| Crystal | Theory | Remark | VBO (bottom layer relative to the top layer) [eV] |
|---|---|---|---|
| bilayer with HfNCl on top of SnSe₂ | r2SCAN+rVV10 with HSE06 band edges | this method failed a lab check: barrier for holes | 0.958 |
| bilayer with GaS on top of SnSe | r2SCAN+rVV10 with HSE06 band edges | this method failed a lab check: barrier for holes | 2.12 |
| bilayer with InOCl on top of Sb₂Te₃ | r2SCAN+rVV10 with HSE06 band edges | this method failed a lab check: barrier for holes | 3.47 |
| bilayer with CaFI on top of SiH | r2SCAN+rVV10 with HSE06 band edges | this method failed a lab check: barrier for holes | 1.47 |
| bilayer with BiOCl on top of HgI₂ | r2SCAN+rVV10 with HSE06 band edges | this method failed a lab check: barrier for holes | 1.70 |
| bilayer with CaI₂ on top of Cu₂WS₄ | r2SCAN+rVV10 with HSE06 band edges | this method failed a lab check: barrier for holes | 0.744 |
| bilayer with SnSe₂ on top of BiITe | r2SCAN+rVV10 with HSE06 band edges | this method failed a lab check: barrier for holes | 0.642 |
| bilayer with Mg(OH)₂ on top of PtSeTe | r2SCAN+rVV10 with HSE06 band edges | this method failed a lab check: barrier for holes | 0.927 |
| Sb2Te3 on GeH | r2SCAN+rVV10 with HSE06 band edges | this method failed a lab check: barrier for holes | 0.0578 |
| bilayer with Cu₂WS₄ on top of BiOBr | r2SCAN+rVV10 with HSE06 band edges | this method failed a lab check: barrier for holes | -1.56 |
| bilayer with BiOCl on top of antimonene | r2SCAN+rVV10 with HSE06 band edges | this method failed a lab check: barrier for holes | 3.26 |
| bilayer with SnSe₂ on top of HgI₂ | r2SCAN+rVV10 with HSE06 band edges | this method failed a lab check: barrier for holes | 0.0313 |